Calculated properties

With PBEsol + spin-orbit coupling + Landauer transport, we obtain for Ta at the Σ5 (210)[001] symmetric tilt grain boundary in bcc W (substituting for W, 1.11 solute atoms per nm²) (remark: the same calculation in r2SCAN missed its lab check on pure metals' clean boundaries; may not be converged) a ΔRA relative to the clean boundary of 0 fΩ m², a specific resistance of 1.59 fΩ m², a 1 − T̄ (T̄ = mean electron transmission probability) of 55.7 % and a Landauer conductance per unit cross-sectional area of 0.3506 ×10¹⁵ S/m².
With PBEsol + Landauer transport, we obtain for Mn substituting for Si at the (101) twin boundary in C54 TiSi2 (2.49 solute atoms per nm², with a the shortest axis and c the longest) (remark: the same calculation in r2SCAN missed its lab check on pure metals' clean boundaries; what a magnetic solute adds depends strongly on the functional; may not be converged) a ΔRA relative to the clean boundary of 0.228 fΩ m², a specific resistance of 1.20 fΩ m², a 1 − T̄ (T̄ = mean electron transmission probability) of 43.5 % and a Landauer conductance per unit cross-sectional area of 0.3630 ×10¹⁵ S/m².
With r2SCAN + Landauer transport, we obtain for Ag at the Σ7 (321)[-111] symmetric tilt grain boundary in fcc Ir (substituting for Ir, 3.62 solute atoms per nm²) (remark: this method missed its lab check on pure metals' clean boundaries; the solute changed the boundary's structure; the functionals differ widely on the added resistance; may not be converged) a ΔRA relative to the clean boundary of -0.084 fΩ m², a specific resistance of 0.671 fΩ m², a 1 − T̄ (T̄ = mean electron transmission probability) of 57.4 % and a Landauer conductance per unit cross-sectional area of 0.8546 ×10¹⁵ S/m².
Calculations on the Mn-doped Σ7 (321)[-111] symmetric tilt grain boundary of bcc Mo (substituting for Mo, 5.38 solute atoms per nm²) with LDA + Landauer transport (remark: the same calculation in r2SCAN missed its lab check on pure metals' clean boundaries; the solute changed the boundary's structure; the functionals differ widely on the added resistance; what a magnetic solute adds depends strongly on the functional; the functionals differ on the solute's moment; may not be converged) yield a ΔRA relative to the clean boundary of 0.067 fΩ m², a specific resistance of 0.795 fΩ m², a 1 − T̄ (T̄ = mean electron transmission probability) of 49.8 % and a Landauer conductance per unit cross-sectional area of 0.6265 ×10¹⁵ S/m².
Calculations on the Co-doped Σ3 (112)[1-10] symmetric tilt grain boundary of fcc Rh (substituting for Rh, 1.41 solute atoms per nm²) with r2SCAN + Landauer transport (remark: this method missed its lab check on pure metals' clean boundaries; what a magnetic solute adds depends strongly on the functional; may not be converged) yield a ΔRA relative to the clean boundary of 0.030 fΩ m², a specific resistance of 0.398 fΩ m², a 1 − T̄ (T̄ = mean electron transmission probability) of 47.9 % and a Landauer conductance per unit cross-sectional area of 1.205 ×10¹⁵ S/m².
With PBEsol + Landauer transport, we obtain for fcc Cu Σ27 (115)[1-10] STGB with W (substituting for Cu, 3.01 solute atoms per nm²) (remark: the same calculation in r2SCAN missed its lab check on pure metals' clean boundaries; may depend on the cell's size; may not be converged) a ΔRA relative to the clean boundary of 0.413 fΩ m², a specific resistance of 0.534 fΩ m², a 1 − T̄ (T̄ = mean electron transmission probability) of 37.7 % and a Landauer conductance per unit cross-sectional area of 0.7056 ×10¹⁵ S/m².